Simulation summary

VO2F (space group No. 9) by DFT (r2SCAN) → electronic permittivity 4.77, lowest optical vibration at Γ 72 cm⁻¹, highest vibration at Γ, with the longitudinal shift 1054 cm⁻¹, largest principal Born charge of V 7.52 e, largest principal refractive index 2.45
ScTaS4 (space group No. 10) by vdW-DF3-opt2 → volume 20.6 Å³ per atom
Si3OCl4 (space group No. 11) by r²SCAN+D4 → density 1.91 g/cm³, energy above competing phases 146 meV/atom
HgVO3 (space group No. 2) by r²SCAN+rVV10 (remark: without LO-TO splitting) → highest zone-center phonon frequency 995 cm⁻¹
WS2 (space group No. 160) by HSE06+D3 → formation energy -0.91 eV per atom [experimental value: WS2 (C7, P63/mmc): formation enthalpy = -259.4 kJ/mol (298.15 K)]
Sr2H2ICl (space group No. 99), gap: HSE06, wavelength: 1064, thickness: 500 by an independent-particle absorption spectrum (r²SCAN, shifted to HSE06's gap) → calculated height of the onset of absorption above the band gap 0.67 eV, spread of the onset of absorption between polarisations 0.02 eV, absorption coefficient at 1064 nm 0.00 per μm, limiting solar efficiency of a film 500 nm thick 0.0 %, refractive index at 1064 nm 1.91, birefringence at 1064 nm 0.000
TlVO2F2 (space group Pmc21) by DFT (r2SCAN) → density 6.02 g/cm³, energy above competing phases 22 meV/atom, cohesive energy 4.81 eV/atom
Lu2GeS4 (space group C2/m) by r²SCAN+rVV10 → density-of-states mass of the electrons 1.02 mₑ, electron mass in the lightest direction 0.36 mₑ, electron mass in the heaviest direction 3.24 mₑ, electrons' distance to the next band at their edge 0.63 eV, density-of-states mass of the holes 2.55 mₑ, hole mass in the lightest direction 0.72 mₑ
Li2HPO4 (space group P21) by DFT (r2SCAN) → electronic permittivity 2.28, lowest optical vibration at Γ 82 cm⁻¹, highest vibration at Γ, with the longitudinal shift 3067 cm⁻¹
BaVN2 (space group No. 64) by DFT (r2SCAN) → volume 16.5 Å³ per atom
(H3O)MgF3 (space group No. 146) by DFT (PBEsol) → formation energy -2.13 eV per atom
Zr2V3Os (space group No. 166) by DFT (r2SCAN) (remark: the magnetic order is undecided) → net magnetic moment 0.01 μB per atom
NaB5C (space group Pnma) by r²SCAN+rVV10 → density 2.22 g/cm³, energy above competing phases 37 meV/atom, cohesive energy 5.91 eV/atom
CuTaCl6 (space group No. 148) by DFT (r2SCAN) → formation energy -1.31 eV per atom
Na2Sb (space group P-62m) by DFT (r2SCAN) → volume 26.9 Å³ per atom
Sc5Rh4Cd7 (space group No. 123) by DFT (r2SCAN) → net magnetic moment 0.00 μB per atom